DFT results

crystal & functional & remark & result \\
\hline
tetragonal GeO₂(101)/MnTiO₃(0001) stack & r²SCAN+rVV10 & - & ideal work of separation 0.904 J/m2; minimum atom–atom distance between film and substrate 2.10 Å; interfacial dipole 0.955 eV \\
Cmm2 V2MoO8(010) on P42/mnm TiO2(110) & r²SCAN+rVV10 & - & ideal work of separation 0.952 J/m2; minimum atom–atom distance between film and substrate 1.78 Å; interfacial dipole 0.824 eV \\
Fm-3m YSb(100) on Fm-3m K2PdCl6(100) & r²SCAN+rVV10 & this method failed a lab check: work of separation & ideal work of separation 0.347 J/m2 \\
BeS(110)/GaAs(110) stack & r²SCAN+rVV10 & - & ideal work of separation 0.182 J/m2; minimum atom–atom distance between film and substrate 3.56 Å; interfacial dipole -0.00765 eV \\
MoO₃(100)/TiO₂(112) [I4₁/amd] stack & r²SCAN+rVV10 & - & ideal work of separation 0.523 J/m2; minimum atom–atom distance between film and substrate 2.35 Å; interfacial dipole -1.07 eV \\
P4/nmm LaOCl(001) on Fd-3m Ge(110), fit 2 & r²SCAN+rVV10 & - & ideal work of separation 0.190 J/m2; minimum atom–atom distance between film and substrate 3.09 Å; interfacial dipole 0.0352 eV \\
CuInS₂(110)/La₂TiO₅(100) stack, fit 2 & r²SCAN+rVV10 & - & ideal work of separation 1.32 J/m2; minimum atom–atom distance between film and substrate 2.02 Å; interfacial dipole 1.52 eV \\
HfO₂(010) [Pbca]/Li₂Se(111) stack & r²SCAN+rVV10 & - & ideal work of separation 0.926 J/m2; minimum atom–atom distance between film and substrate 1.83 Å; interfacial dipole 1.01 eV \\
Pd(111) on KMgF3(110) (cubic perovskite structure) & r²SCAN+rVV10 & this method failed a lab check: a work of adhesion's change between two substrates & ideal work of separation 0.570 J/m2; interfacial work of adhesion (bounded above by 2γ of the metal) 0.568 J/m2; contact angle 134 ° \\
Ag(111)/NaHoS₂(0001) stack, fit 2 & r²SCAN+rVV10 & this method failed a lab check: work of separation & ideal work of separation 0.421 J/m2 \\
BeSiN₂(100)/TiO₂(101) [P4₂/mnm] stack, fit 3 & r²SCAN+rVV10 & - & ideal work of separation 3.19 J/m2; minimum atom–atom distance between film and substrate 1.64 Å; interfacial dipole 0.346 eV \\
Nd₂O₂Te(101)/GaAs(111)A stack, fit 3 & r²SCAN+rVV10 & - & ideal work of separation 0.966 J/m2; minimum atom–atom distance between film and substrate 2.00 Å; interfacial dipole -2.17 eV \\
Fm-3m Ag(100) on Cmcm SnSe(010) & r²SCAN+rVV10 & this method failed a lab check: work of separation & ideal work of separation 1.02 J/m2 \\
C2/m BiS2(10-1) on Immm Sr2PdO3(101) & r²SCAN+rVV10 & - & ideal work of separation 1.30 J/m2; minimum atom–atom distance between film and substrate 2.16 Å; interfacial dipole 2.56 eV \\
ScN(100)/Si(110) stack, fit 2 & r²SCAN+rVV10 & - & ideal work of separation 1.59 J/m2; minimum atom–atom distance between film and substrate 1.79 Å; interfacial dipole -1.44 eV \\
Na(110)/Ta₂C(011̄2) interface & r²SCAN+rVV10 & - & ideal work of separation 1.21 J/m2; interfacial work of adhesion (bounded above by 2γ of the metal) 0.526 J/m2; contact angle 0 °; vertical distance across the interface 2.24 Å \\
cubic GaN(110)/MgAl₂O₄(110) stack & r²SCAN+rVV10 & - & ideal work of separation 1.81 J/m2; minimum atom–atom distance between film and substrate 1.84 Å; interfacial dipole 0.644 eV \\
F-43m BeSe(111)A on P63/mmc MoTe2(0001) & r²SCAN+rVV10 & - & ideal work of separation 0.390 J/m2; minimum atom–atom distance between film and substrate 2.92 Å; interfacial dipole 0.617 eV \\
AuSn(101̄0)/BaSrTi₂O₆(110) [perovskite (100)] stack & r²SCAN+rVV10 & this method failed a lab check: work of separation & ideal work of separation 0.723 J/m2 \\
TaSe₃(001)/Au(110) stack & r²SCAN+rVV10 & - & ideal work of separation 1.10 J/m2; minimum atom–atom distance between film and substrate 2.47 Å; work function of the film minus that of the substrate 0.642 eV \\
Co₂MnSi(110)/ThTe(110) stack & r²SCAN+rVV10 & - & ideal work of separation 2.70 J/m2; minimum atom–atom distance between film and substrate 2.71 Å; work function of the film minus that of the substrate 2.12 eV \\
In(101) on KBr(001) (rock salt structure) & r²SCAN+rVV10 & this method failed a lab check: a work of adhesion's change between two substrates & ideal work of separation 0.280 J/m2; interfacial work of adhesion (bounded above by 2γ of the metal) 0.276 J/m2; contact angle 118 ° \\
KLaS₂(101̄4)/BaSnO₃(110) stack & r²SCAN+rVV10 & - & ideal work of separation 0.825 J/m2; minimum atom–atom distance between film and substrate 2.40 Å; interfacial dipole -0.375 eV \\
cubic CdSe(110)/cubic HfO₂(110) stack, fit 2 & r²SCAN+rVV10 & - & ideal work of separation 0.690 J/m2; minimum atom–atom distance between film and substrate 2.23 Å; interfacial dipole 1.44 eV \\
TaB₂(101̄1)/TiTc(110) stack & r²SCAN+rVV10 & - & ideal work of separation 4.94 J/m2; minimum atom–atom distance between film and substrate 2.29 Å; work function of the film minus that of the substrate -0.0791 eV \\
Cmcm ZrTe5(021) on F-43m Li2AgSb(110) & r²SCAN+rVV10 & this method failed a lab check: work of separation & ideal work of separation 0.659 J/m2 \\
R-3m Sb(0001) on P63/mmc Ru(0001) & r²SCAN+rVV10 & - & ideal work of separation 2.16 J/m2; minimum atom–atom distance between film and substrate 2.57 Å; work function of the film minus that of the substrate -1.10 eV \\
Pm-3m SrMg(110) on I4/mmm Ca4P2O(001) & r²SCAN+rVV10 & this method failed a lab check: work of separation & ideal work of separation 0.698 J/m2 \\
Fm-3m CdF2(111) on P42/mnm SnO2(100) & r²SCAN+rVV10 & - & ideal work of separation 1.51 J/m2; minimum atom–atom distance between film and substrate 2.05 Å; interfacial dipole -1.26 eV \\
Ti₂Se(100)/TiSi₂(010) [Cmcm] stack & r²SCAN+rVV10 & - & ideal work of separation 3.63 J/m2; minimum atom–atom distance between film and substrate 2.51 Å; work function of the film minus that of the substrate -0.420 eV \\
RbBr(100)/hexagonal CdS(112̄0) stack & r²SCAN+rVV10 & - & ideal work of separation 0.396 J/m2; minimum atom–atom distance between film and substrate 3.05 Å; interfacial dipole -2.06 eV \\
In(101)/MoC(101̄0) stack, fit 4 & r²SCAN+rVV10 & - & ideal work of separation 1.94 J/m2; minimum atom–atom distance between film and substrate 2.27 Å; work function of the film minus that of the substrate -1.47 eV \\